Computed values

r2SCAN meta-GGA predicts that Y2Te3 (Fddd) has a shear modulus of 22 GPa and a Young's modulus of 54 GPa.
r2SCAN+U gives Li2NiF4 (Imma) a shear modulus of 31 GPa and a Young's modulus of 80 GPa.
r2SCAN meta-GGA predicts that Cu2Ag3 (P4/nmm) has a shear modulus of 32 GPa and a Young's modulus of 88 GPa.
r2SCAN meta-GGA predicts that CaWN3 (C2/m) has a shear modulus of 43 GPa and a Young's modulus of 116 GPa.
r2SCAN+rVV10 gives Cs2RbAg3P2 (R-3m) a shear modulus of 7 GPa and a Young's modulus of 19 GPa.
r2SCAN+rVV10 gives Cu2Te (C2/m) a shear modulus of 22 GPa and a Young's modulus of 55 GPa.
r2SCAN+U gives LiMnSnO4 (Imma) a shear modulus of 62 GPa and a Young's modulus of 157 GPa.
r2SCAN+U predicts that CrTi2O6 (C2/m) has a shear modulus of 109 GPa and a Young's modulus of 281 GPa.
r2SCAN+rVV10 predicts that Ba5In4Sb6 (Pmmn) has a shear modulus of 23 GPa and a Young's modulus of 57 GPa.
r2SCAN meta-GGA gives LiNbO3-type ZnSnO3 (R3c) a shear modulus of 84 GPa and a Young's modulus of 221 GPa.
r2SCAN+rVV10 predicts that La4Pt2Bi (I-42d) has a shear modulus of 15 GPa and a Young's modulus of 39 GPa.
r2SCAN meta-GGA predicts that Pd21Ge8 (I41/a) has a shear modulus of 33 GPa and a Young's modulus of 94 GPa.
r2SCAN meta-GGA predicts that double perovskite Sr2NiMoO6 (I4/m) has a shear modulus of 61 GPa and a Young's modulus of 162 GPa.
r2SCAN meta-GGA predicts that Sc4GaS3 (I4/mmm) has a shear modulus of 63 GPa and a Young's modulus of 154 GPa.
DFT (PBEsol) gives Y5Ni2Sb (I4/mcm) a shear modulus of 25 GPa and a Young's modulus of 67 GPa.
r2SCAN+rVV10 gives RbCaBrCl2 (P4mm) a shear modulus of 13 GPa and a Young's modulus of 33 GPa.
r2SCAN+rVV10 gives Co2TeSeBr2 (Pmm2) a shear modulus of 24 GPa and a Young's modulus of 60 GPa.
r2SCAN meta-GGA gives BaPdAs2 (Cmcm) a shear modulus of 26 GPa and a Young's modulus of 69 GPa.
r2SCAN+rVV10 gives K2SnAs2S6 (P-3) a shear modulus of 19 GPa and a Young's modulus of 48 GPa.
r2SCAN meta-GGA predicts that Al2SiS (I-42d) has a shear modulus of 38 GPa and a Young's modulus of 98 GPa.
r2SCAN meta-GGA gives SrMg2F6 (P-31m) a shear modulus of 34 GPa and a Young's modulus of 87 GPa.
r2SCAN+rVV10 gives ordered Mg0.8Cd0.2Se (I-4) a shear modulus of 17 GPa and a Young's modulus of 45 GPa.
r2SCAN+U predicts that MgCrTi(PO4)3 (R3c) has a shear modulus of 71 GPa and a Young's modulus of 182 GPa.
r2SCAN+rVV10 predicts that Hf3SnO8 (P1) has a shear modulus of 92 GPa and a Young's modulus of 242 GPa.
r2SCAN meta-GGA gives Mn5Ge3 (P63/mcm) a shear modulus of 62 GPa and a Young's modulus of 155 GPa.
r2SCAN meta-GGA predicts that Nb3Co2Si (Fd-3m) has a shear modulus of 61 GPa and a Young's modulus of 166 GPa.
r2SCAN meta-GGA gives MnPtAl (P63/mmc) a shear modulus of 56 GPa and a Young's modulus of 150 GPa.
r2SCAN meta-GGA predicts that Nd6NpO12 (R-3) has a shear modulus of 58 GPa and a Young's modulus of 152 GPa.
r2SCAN+rVV10 predicts that RbPSe3 (P3121) has a shear modulus of 8 GPa and a Young's modulus of 20 GPa.
r2SCAN+rVV10 gives PbSi3Te4 (R3m) a shear modulus of 18 GPa and a Young's modulus of 46 GPa.
r2SCAN+rVV10 predicts that Mg2SnSiN4 (I-42m) has a shear modulus of 86 GPa and a Young's modulus of 220 GPa.
r2SCAN+rVV10 gives monazite-type CaSeO4 a shear modulus of 36 GPa and a Young's modulus of 94 GPa.